RPBE run on O vacancy near the interface of La-doped HfO2/SiO2 on Si(001), 0.2 Å into the amorphous HfO2 from interface 2, the first interface of SiO2 with HfO2, total charge 0, reaction: the O vacancy + H2 → 2 H on its cations (remark: one path at one site in one model; the bonds that change differ from those named; not checked against measurements) finished: energy of the reaction-path starting point relative to the neutral site and H2 at infinite separation = 0.95 eV, apparent activation energy relative to the separated neutral site and gas-phase H2 = 1.26 eV, final-state energy relative to the isolated neutral site and gas-phase H2 = 0.72 eV
RPBE run on an O vacancy near the interface of amorphous SiO2 on amorphous InGaZnO4, 1.3 Å into the amorphous InGaZnO4 from interface 1, total charge 0, reaction: the O vacancy + H2 → 2 H on its cations (remark: one path at one site in one model; not checked against measurements) finished: energy of the reaction-path starting point relative to the neutral site and H2 at infinite separation = 0.97 eV, apparent activation energy relative to the separated neutral site and gas-phase H2 = 1.58 eV, final-state energy relative to the isolated neutral site and gas-phase H2 = 1.07 eV